Computed values

formula & space group & system & functional & remark & formation enthalpy [eV] \\
\hline
Ta$_4$NbMo$_3$ & No. 47 & neutral Ta-on-Nb antisite (Ta$_{Nb}$), 32-atom cell, μ$_i$ = μ$_i$(pure element) & r²SCAN & - & -0.02 \\
tantalum diarsenide & No. 12 & neutral As vacancy (V$_{As}$) (6-fold site), supercell size: 36 atoms, chemical potential limit: Ta-rich & MS0 & doubtful: it includes the strain energy of another functional's geometry & 2.29 \\
Ni$_5$Si & No. 59 & neutral B at an interstitial site (B$_{i}$), supercell size: 24 atoms, chemical potential limit: Ni-rich & LDA & doubtful: it includes the strain energy of another functional's geometry & -0.17 \\
Sc4PAsBi2 & P2/m & neutral Sc vacancy (next to 1 As, 3 Bi and 2 P), 32-atom cell, from the pure elements & revTPSS & doubtful: it includes the strain energy of another functional's geometry & 3.36 \\
Zr3IrCoNiAl3 & P3 & neutral Ir-on-Al antisite, 27-atom cell, from the pure elements & PBEsol & - & 0.57 \\
CsMgAgS$_2$ & No. 67 & neutral S-on-Ag antisite (S$_{Ag}$), 30-atom cell, μ$_i$ = μ$_i$(pure element) & LDA & doubtful: it includes the strain energy of another functional's geometry & 1.05 \\
Y$_4$ZnSe$_3$ & No. 139 & neutral Y vacancy (V$_{Y}$) (next to 5 Se and 1 Zn), 32-atom cell, μ$_i$ = μ$_i$(pure element) & HSE06 & doubtful: it includes the strain energy of another functional's geometry & 2.13 \\
In2Ga6P7As & Cm & neutral P vacancy (site 5 of 5), 32-atom cell, from the pure elements & PET-OMAD-S (machine-learned potential) & - & 2.55 \\
NbSi4C5 & I-4m2 & neutral C vacancy (site 2 of 3), 50-atom cell, from the pure elements & r²SCAN & doubtful: the cells may differ in a second way, such as a distortion that only some of them made, so their differences needn't come from the stated change & 4.41 \\
SrTe$_2$ & No. 62 & neutral Te vacancy (V$_{Te}$) (7-fold site), supercell size: 24 atoms, chemical potential limit: Sr-rich & PBEsol & - & -0.16 \\
PtNi$_5$GeSi$_5$ & No. 6 & neutral Ni vacancy (V$_{Ni}$) (site 4 of 5), 24-atom cell, μ$_i$ = μ$_i$(pure element) & r²SCAN & - & 1.46 \\
Na2LiTlCl6 & R3 & neutral Na-on-Tl antisite, 40-atom cell, from the pure elements & r²SCAN & - & 1.44 \\
MgAg$_3$ & No. 12 & neutral Mg-on-Ag antisite (Mg$_{Ag}$) (site 3 of 3), supercell size: 32 atoms, chemical potential limit: Ag-rich & PBEsol & - & 0.63 \\
Mg$_3$Cd$_2$Zn$_2$O$_7$ & No. 8 & neutral Zn vacancy (V$_{Zn}$) (site 1 of 2), 42-atom cell, μ$_i$ = μ$_i$(pure element) & BLYP & doubtful: it includes the strain energy of another functional's geometry & 5.76 \\
Sn$_2$Si$_5$C & No. 6 & neutral C vacancy (V$_{C}$), 32-atom cell, μ$_i$ = μ$_i$(pure element) & r²SCAN & - & -3.86 \\
ZrCu$_2$Zn & No. 225 & neutral Zr-on-Zn antisite (Zr$_{Zn}$), 32-atom cell, μ$_i$ = μ$_i$(pure element) & PET-OMat-S (machine-learned potential) & - & 1.45 \\